Simulation summary

* polar o-phase (Pca21) ZrO<sub>2</sub> (100) film with 6 layers of metal ions and vacuum on both sides, polar axis c, 1×2 cell, bare, doped with 2 Ga for Zr and 1 O vacancy per 51 Å² cell, dopants in the middle layers: r²SCAN+rVV10 (remark: not checked against measurements; the doped film is only metastable) ECN_av(Ga) 3.95, average bond length d<sub>avg</sub> at the Ga site 1.874 Å, average q<sub>Bader</sub>(Ga) 1.94 e, nearest-neighbor Ga–Ga distance 4.97 Å, minimum distance r<sub>min</sub> from Ga to the O vacancy site 2.32 Å, mean Δ(bond vector) far from dopants 0.14 Å